First-principles data

Q: What does DFT-r2SCAN give for monoclinic PdCaSr (P2₁/c, monoclinic)?
A: The width of the photon-energy interval showing hyperbolic behaviour is 0.00 eV, the C*_ab is 18, the color coordinate L* is 79, the a* (+ red, − green) is 1, the color coordinate b* is 18 and the minimum principal-axis plasma energy ħω_p,min is 2.45 eV.

Task: estimate the full matrix elements in PBEsol, on HSE06's bands result for zinc-blende CdTe (F-43m) (carriers: both).
Answer: μ_e from full e–ph matrix elements 1700 cm²/Vs and mobility of holes computed using the full matrix elements 97 cm²/Vs

Task: estimate the DFT-r2SCAN result for tetragonal GaCo₄Mn₃ (I4/mmm, tetragonal).
Answer: shear modulus G 115 GPa and Young's modulus E 290 GPa

Q: What does r2SCAN+rVV10 give for tetragonal In₃Rh₄Sc(116) (I4/mmm, tetragonal)?
A: The work function φ is 4.37 eV.

Task: estimate the vdW-DF3-opt2 result for rhombohedral Sb₂SiTe₄ (R-3m, rhombohedral).
Answer: mass density 6.15 g/cc, energy above the convex hull of competing phases 69 meV atom⁻¹ and density of states at the Fermi level 0.00 per eV per atom

Q: What does DFT-r2SCAN give for orthorhombic CuNiSc(130) (Cmcm, orthorhombic) (spin-restricted)?
A: The work function φ is 3.82 eV.

Q: What does DFT-r2SCAN give for orthorhombic Ga₂Ta (Cmcm, orthorhombic)?
A: The enthalpy of formation is -0.23 eV per atom.

Q: What does linear response in r2SCAN give for orthorhombic Sc₂LiO₃ (Cmmm, orthorhombic)?
A: The λ_ep is 0.465.

Q: What does DFT-r2SCAN give for tetragonal Al₂FeMn (P4/mmm, tetragonal)?
A: The enthalpy of formation is -0.30 eV per atom.

Task: estimate the DFT-r2SCAN result for AgPtPS2 (Cmc21).
Answer: calculated Kane energy parameter of the lowest vertical band-to-band transition 0.83 eV

Q: What does DFT-r2SCAN give for monoclinic CaGeN (C2/m, monoclinic)?
A: The calculated E_g^dir is 0.69 eV.

Task: estimate the Boltzmann equation in r2SCAN result for cubic Zn₃Li₂F₈ (P4₃32, cubic) (temperature: 300).
Answer: Tr(κ_L)/3 at 300 K from DFT (r2SCAN) and the Boltzmann transport equation 2.70 W/(m·K), r2SCAN BTE phonon thermal conductivity κ_ph in the direction of poorest heat conduction at 300 K 2.70 W/(m·K), κ_L,max/κ_L,min at 300 K (r2SCAN, BTE) 1.00, mode-averaged phonon linewidth normalized by frequency at 300 K with the r2SCAN meta-GGA 3.9 % and relative coherence contribution to the lattice thermal conductivity at 300 K (r2SCAN) 22.09 %

Q: What does Boltzmann equation in r2SCAN+rVV10, with Si's mass set to 56 give for chalcopyrite CdSiAs₂ (temperature: 300, mass of: Si, mass: 56.0)?
A: The off-diagonal share of the phonon thermal conductivity at 300 K from r2SCAN Boltzmann transport with one atomic species assigned a different mass is 1.52 %, the four-phonon contribution to the total scattering rate of heat-carrying phonons at 300 K with one element's mass modified (BTE, r2SCAN) is 14.3 %, the phonon mean free path at 50% cumulative lattice thermal conductivity at 300 K (BTE, r2SCAN, one element's mass changed) is 209.4 nm, the κ_L along a at 300 K (BTE, r2SCAN, one element's mass modified) is 7.73 W/(m·K), the b-axis lattice thermal conductivity at 300 K (BTE, r2SCAN) with the atomic mass of one element changed is 7.73 W/(m·K) and the κ_ph ∥ c (300 K, phonon BTE, DFT-r2SCAN, modified mass for one element) is 7.23 W/(m·K).

Task: estimate the r2SCAN+rVV10 result for the (101) surface of LiSn2Te3 (Immm).
Answer: work function φ 4.80 eV

Task: estimate the DFT-r2SCAN result for tetragonal TlPd₅P (P4/mmm, tetragonal).
Answer: mass density 11.48 g/cc, energy above the convex hull of competing phases -39 meV atom⁻¹, E_coh 4.16 eV per atom and density of states at the Fermi level 0.15 per eV per atom

Task: estimate the HSE06 with spin-orbit coupling where it matters, at 300 K result for Zn3Ga2Se6 (R3).
Answer: electron density-of-states effective mass (HSE06) 0.18 m_e